Computed values

- YTaC₂ (yttrium tantalum carbide) (R3̄m), (101̄0) surface, 4.7 Å thick film: LDA γ_surf 3.73 J/m2
- MoGe₂ (molybdenum germanide) (Pnma), Si_Ge (10-fold site), doped with 12.5% silicon: PBEsol unit-cell edge length a 6.293 angstrom, lattice constant b 3.417 angstrom, c 8.537 angstrom, average distance from the impurity site to the 10 nearest atoms 2.746 angstrom, change in average atomic volume -1.138 %
- Cu₂TlSe₂ (copper thallium selenide) (I4/mmm): PBEsol D(E) averaged from about 0.2 eV below to about 0.2 eV above E_F 0.450 states/eV per atom
- InAlPAs (R3m), (11-20) surface, 8.2 Å film: PBE avg. NN distance r_NN 2.450 angstrom, slab thickness between the outermost nuclei 7.178 angstrom, minimum nearest-neighbour distance 2.362 angstrom
- S1 Se1 Sn1 (P6₃mc), neutral S_Se, biaxial ε_∥ = +1.6%, (0001) plane in the ordered lattice's basis, cell size 24 atoms, μ_i at pure-element values: MACE-MPA-0+D3(BJ) (machine-learned potential) formation energy E_f -0.19 eV
- ordered CdS₀.₅Se₀.₅ (112̄0) surface (P3m1), 6.3 Å thick film: PBE+D3(BJ) (remark: doubtful: it includes the strain energy of another functional's geometry) γ_surf 0.56 J/m2
- rammelsbergite (NiAs₂) (Pnnm), (010) surface, 5.8 Å thick film: PBEsol D(E) averaged from about 0.2 eV below to about 0.2 eV above E_F 0.811 states/eV per atom
- Co₂Pd intermetallic (P3̄m1), (112̄0) surface, 6.4 Å thick film: LDA electron work function 4.92 eV
- FeBr₃ (iron bromide) (R3̄): PBE magnetic moment 1.25 μB/atom
- WS2 (P63/mmc), sheet, 2 layers: LDA (VWN) (remark: doubtful: it includes the strain energy of another functional's geometry) energy of cleavage 0.21 J/m2
- GaGeTe, sheet: r2SCAN electron affinity (EA) 3.86 eV
- ordered Cd₀.₅Zn₀.₅S (R3m): r2SCAN unit-cell edge length a 3.967 angstrom, c 19.71 angstrom, density ρ 4.485 g/cm3, avg. NN distance r_NN 2.385 angstrom, minimum nearest-neighbour distance 2.321 angstrom
- CsTlSnF₆ (cesium thallium tin fluoride) (P3m1), neutral V_F (1-fold site), 27-atom supercell: PBE net spin magnetisation per cell 1 Bohr magnetons
- Cs2TeBr3Cl3 (Fmm2): PBEsol average high-frequency dielectric constant 3.786, zero-frequency electronic refractive index (directional average) 1.946
- GaS (gallium sulfide) (P6̄m2), atomically thin sheet, thickness 1 layer: PBE+D3(BJ) electron affinity (EA) 3.77 eV
- Bi1 Sb3 Se1 Te5 (Cm): vdW-DF-C09 theoretical HOMO-LUMO gap 0.174 eV